Calculated properties

| formula | space group | system | method | remark | result |
|---|---|---|---|---|---|
| hydroxylated m-HfO$_2$($\bar{1}$11) surface (OH coverage: 2.3 nm⁻² terminal, 2.3 nm⁻² bridging) | - | band of the Si-O stretch of O bonded to three Hf and Si (one mode per cell) at the reacting site after the step O-H* + SiCl4 → O-SiCl3* + HCl, simulation cell of 1.3 nm² | rev-vdW-DF2 | such values missed their lab check in r2SCAN+rVV10; the product may have lower forms | ω$_{harm}$ 550 1/cm |
| diamond-cubic Ge | Fd-3m | Bi on Ge's site next to P on Ge's site, at the measured lattice, charge +1, spin 1/2, about Cs symmetry, nucleus: Ge with 4 Ge at 2.43 to 2.44 Å, 3.76 Å from the atom with the most spin, mean of 2 alike | PBEsol on HSE06 geometries | this charge is never the stable one; rough, as it's sensitive to the k-mesh; the isotropic part lacks core polarization | isotropic ⁷³Ge hyperfine constant -11.9 MHz; uniaxial part (A∥ − A$_{iso}$)/2 of the Ge-73 hyperfine tensor -0.22 MHz |
| GaN(10$\bar{1}$0):NH$_2$,H (one NH$_2$ per top Ga, one H per top N) with 4.1 NH$_2$ nm⁻² → Cl | - | reaction NH2(surface) + 1/2 Cl2(g) → Cl(surface) + 1/2 N2(g) + H2(g), cell area 0.99 nm² | HSE06//r²SCAN+rVV10 | not checked against measurements | average reaction energy from zero to this coverage -0.90 eV |
| bare (110) surface of NiAl | - | ordered monolayer of the amine C4H11N (R-NH2 → RNH2*, R = butyl), 3.46 molecules/nm², 2 per cell | rev-vdW-DF2 | this kind of calculation missed its lab check | adlayer thickness from the outermost atom of the uncoated surface to that of the adsorbates, disregarding hydrogen 4.8 Å |
| amorphous In-Zn oxide (In:Zn = 1:5) | - | Zn atom (bonded to 5 O; to 4 O without the defect; 3.63 Å from the defect) at an O vacancy (charge +2; the missing O was bonded to 4 Zn; nearest metals Zn at 2.1 Å, Zn at 2.4 Å, Zn at 2.5 Å, Zn at 3.1 Å and Zn at 3.2 Å) | r2SCAN meta-GGA | not checked against measurements; a learned potential made the glass; includes a lasting rearrangement of the glass; without the cell's charged background, about 0.2 eV higher per unit of positive charge; with the core hole its sign may differ | Zn 1s binding energy shift without final-state effects, relative to the Zn average in the defect-free film -0.09 eV; initial-state ΔBE(Zn 1s) vs. the same atom without the defect -0.08 eV |
| Al diffusion along the coincidence interface of Mo(110) with Ti-terminated TiN(111) | - | matched at 14:13 surface cells, rotated by 0.8°, TiN strained by 0.2% and -2.7% | r2SCAN meta-GGA | this method missed its lab check; an idealized interface | energy change on segregation from the lowest-energy site in bulk Mo (negative if energetically favourable) -0.13 eV |
| Q³ α-cristobalite SiO$_2$(101) surface (4.9 SiOH nm⁻²) | - | band of the Si-O stretch of OH bonded to Hf and Si (mixed with the torsion of OH bonded to Si; 2 modes per cell) at the reacting site before the step Hf-O-H* + InMe3 → Hf-O-InMe2* + CH4 (earlier: HfCl4 binds at O-H and loses Cl as HCl, then H2O replaces the grafted group's Cl with OH, releasing HCl (three times)), simulation cell of 1.6 nm² | DFT (PBEsol) | - | mean bond length ⟨r⟩ of the stretching bonds 1.679 Å |
| dissociation of adsorbed SiCl$_2$CH$_3$ into adsorbed CH$_3$ and SiCl$_2$ on Ni/Si-terminated NiSi(010) (lattice parameters b < a < c) | - | - | r²SCAN+rVV10//rev-vdW-DF2 | the same calculation in rev-vdW-DF2 missed its lab check | barrier height from the adsorbed reactant to the transition state 1.05 eV |
| Ni$_3$Si | Pm$\bar{3}$m | Sc$_{\mathrm{Si}}$ | RPBE on r²SCAN geometries | not checked against measurements | dissolution energy of Sc with elemental bulk Sc and Si as reference states 0.54 eV |
| Si$_3$H$_8$* → SiH$_3$SiH$_2$* + SiH$_3$* on Si-terminated CoSi$_2$(111) with 6.3 CH$_2$CHCH$_2$ nm⁻² preadsorbed | - | A = 1.12 nm² | RPBE//rev-vdW-DF2 | the surface itself rearranges; the search may have missed a lower arrangement of the layer; no saddle, and the path may rise further | E$_{max}$(proposed path) − E(gas-phase reactant) 3.08 eV |
| pristine molybdenum (110) substrate | - | C atom (bonded to 2 C and Si, and to Mo of the surface) of intact adsorbed SiPh(OMe)3, surface concentration Γ = 0.65 nm⁻² | PBEsol ΔSCF on r²SCAN+rVV10 geometries | its lab check passed, but had no case like this | C 1s BE (vs. E$_F$, one-point calibration to experiment) 284.16 eV |
| beta-Si$_3$N$_4$ (0001) (clean surface) | - | surface N atom (bonded to 2 Si, and to Hf of the adsorbate; 0.2 Å below the adsorbate-free surface's top heavy atom; one of 3 alike) beside intact adsorbed Hf(NEtMe)4, surface concentration Γ = 0.67 nm⁻² | PBEsol ΔSCF on r²SCAN+rVV10 geometries | its lab check passed, but had no case like this; the surface is metastable, as it has a lower form; partly dissociated, with a bond stretched by over 18% | N 1s core ionization energy (relative to the vacuum level of the surface with no adsorbate, calibrated using one experimental peak) 402.14 eV; E$_B$(N 1s) − E$_B$(substrate N 1s) -0.67 eV |
| ZrB2 | P6/mmm | Ir migration by the interstitial mechanism | r2SCAN meta-GGA | not checked against measurements; may not be converged with the cell's size | formation energy of the highest transition state for Ir migration, referenced to bulk Ir 11.27 eV |
| amorphous In-Ga-Zn oxide (In:Ga:Zn = 4:2:3) | - | O atom (neighbours Ga at 1.93 Å (which has 5 O), Zn at 1.94 Å (4 O), Ga at 2.03 Å (5 O), In at 2.29 Å (4 O); 3.26 Å from the defect) at an O vacancy holding one H (charge 0; as H on metal; the missing O was bonded to 3 In; nearest metals In at 2.1 Å, In at 2.2 Å, In at 2.3 Å, Ga at 3.0 Å and Zn at 3.4 Å) | r2SCAN meta-GGA | a learned potential made the glass; it may ionize in a larger cell; this form is never the stable one in HSE06 | s contribution to the local spin moment in the PAW sphere 0.014 electrons; l = 1 projected spin population in the atom's PAW augmentation sphere 0.056 electrons |
| gas-phase dissociation Te(NH2)(OtBu)⁻ → Te(NH2) + OtBu⁻ | - | - | ωB97M-V//ωB97X-D3(BJ) | not checked against measurements | ΔE$_{diss}$(0 K) 1.22 eV |
| alpha-Al$_2$O$_3$ | - | Si$_{\mathrm{Al}}$-O$_{\mathrm{i}}$ associate, charge -1, C1 symmetry, local vibrational mode: the highest of 2 | HSE06 at r²SCAN's lattice | its lab check passed, but had no case like this | harmonic mode frequency ω (80-site supercell, Brillouin zone sampled at one point) 993 1/cm |